DFT results

interstitial C near the interface of SiO2 on the polar faces of 4H-SiC (6.8 Å into the 4H-SiC from interface 1, the Si face, (0001), of 4H-SiC against SiO2, bonded to 1 C + 2 Si at charge +2, bonded to 1 C + 3 Si at charge -2) was studied in r2SCAN (remark: one site in one model; the same calculation in HSE06 missed its lab check), where its disproportionation energy U_eff for 2 D^q → D^(q+1) + D^(q−1), q = 0 equals 0.75 eV and its disproportionation energy U_eff for 2 D^q → D^(q+1) + D^(q−1), q = -1 equals 0.37 eV.

N on O's site in amorphous InGaZnO4 of low density (5.53 g/cm³) (at an O site originally bonded to Zn at 2.07 Å, In at 2.09 Å, In at 2.15 Å, Zn at 2.17 Å) was studied in r2SCAN (remark: a learned potential made the glass; not checked against measurements, and a related check on crystals missed; a single hole may be bound too weakly; one site in one model), where its effective electron–electron correlation energy U equals 0.96 eV.